Simulation summary

Crystal & Symmetry & Case & Theory & min. optical phonon freq. at Γ (imag. as negative) [cm⁻¹] \\
\hline
In2AlBAs4 & Amm2 & on the lattice of In2AlBP4 & DFT (r2SCAN) & 34.90 \\